Crystal  Symmetry  System  Functional  Remark  Result
FeNbSe4  P-6m2  -  rev-vdW-DF2  -  N(E) within ~0.4 eV of EF 0.666 states/eV per atom; spin polarisation near the Fermi level -12.22 %; highest spin magnetic moment among all atomic sites 1.575 Bohr magnetons
CsErSe4  P4/nbm, #125  -  HSE06+D3(BJ)-ATM  not the ground state  highest spin magnetic moment among all atomic sites 2.999 Bohr magnetons
BAlP2(11-20) surface  R3m, #160  8.8 Å thick film  GGA-PBEsol  -  surface formation energy 0.8 J m⁻²
Cd3SeTe2  C2, #5  V_Se^{×}, 24-atom simulation cell  r²SCAN  -  N(E) within ~0.4 eV of EF 0.009 states/eV per atom
ordered Sn0.5Ge0.5O2(100) surface  P-421m, #113  4.7 Å thick film  SevenNet-l3i5+D3(BJ) (machine-learned potential)  -  surface formation energy 1.0 J m⁻²
MoSiC2  R3m  (11-20) surface, 6.2 Å film  GGA-PBE  -  surface formation energy 1.8 J m⁻²
Ga3AlSb4  Pmm2  Te substituting for Sb (next to 2 Al and 2 Ga), 1 in 16  GGA-PBEsol  doubtful  energy of substitution 0.3 eV
PtPdCo2(110) surface  Pmmm, #47  8.7 Å thick film  RPBE  -  N(E) within ~0.2 eV of EF 1.264 states/eV per atom; spin polarisation near the Fermi level -72.87 %; highest spin magnetic moment among all atomic sites 1.991 Bohr magnetons
LaNiSi(110) surface  I41md, #109  7.3 Å thick film  LDA  -  workfunction 3.6 eV
VTaO4  Pmn21  -  SevenNet-l3i5 (machine-learned potential)  -  K0 167 GPa
Sr2MnSnO6  P-3m1, #164  -  r²SCAN  -  highest spin magnetic moment among all atomic sites 2.879 Bohr magnetons
W5Mo(010) surface  Cmmm, #65  9.0 Å thick film  LDA  -  workfunction 4.8 eV
Cd2Hg2MgZnTe6  C2, #5  -  GGA-PBEsol  doubtful: it relaxed to a cell whose proportions differ from the given one's by over 8%  effective mass of electrons 0.04 m₀
Nb2MoN3  Cmcm, #63  V_Nb^{×}, 36-atom supercell, referenced to the pure elements  PET-OMat-S (machine-learned potential)  -  E_f 0.8 eV
ordered Hf0.5Ti0.5Se2  C2/m, #12  two-dimensional crystal, 2 monolayers  PBE+D3(BJ)  -  cleavage energy Ecl 0.5 J m⁻²
ordered TiCl1.5Br1.5  Cm, #8  two-dimensional crystal, 1 layer thick  PBE+D3(BJ)  -  highest spin magnetic moment among all atomic sites 0.836 Bohr magnetons
AsP(11-20) surface  R3m, #160  16.3 Å thick film  GGA-PBE  -  workfunction 4.8 eV
MgMnN2  I-42d  -  GGA-PBEsol  doubtful  ΔEf -0.6 eV/atom
Sc3AlN4  Pm-3m  -  LDA  -  computed Eg 0.2 eV
Ga2S3  R-3  (11-20) surface, 9.3 Å film  HSE06@PBE  doubtful: the cells may differ in a second way, such as a distortion that only some of them made, so their differences needn't come from the stated change  valence band maximum below the vacuum level 6.9 eV
Fe6AlAsN2  I-42m, #121  -  PET-OMat-S (machine-learned potential)  -  average volume per atom 11 Å^3/atom
ordered Ge0.375Si0.625  P3m1, #156  V_Ge^{×} (site 2 of 3), Si-rich limit, 32-atom supercell  GGA-PBE  doubtful: it includes the strain energy of another functional's geometry  E_f 3.3 eV
GeSi2C2Sn  P3m1, #156  -  GGA-PBEsol  -  N(E) within ~0.4 eV of EF 0.120 states/eV per atom
IrCo2Ni2Al5  R3m  Sn substituting for Al (next to 4 Co and 4 Ni), 20% Sn  GGA-PBE  -  N(E) within ~0.4 eV of EF 0.568 states/eV per atom; total magnetic moment per cell 0.000 Bohr magnetons; highest spin magnetic moment among all atomic sites 0.000 Bohr magnetons